Computed values

[anisotropic Eliashberg theory in r2SCAN] LiPtBe2 [Fm-3m]: Tc within anisotropic Migdal-Eliashberg theory at the r2SCAN level = 3.8 K
[r2SCAN+D4] CuAuH2S2 [P2/c] (remark: without LO-TO splitting): highest-frequency Γ mode without LO–TO splitting = 2496 cm-1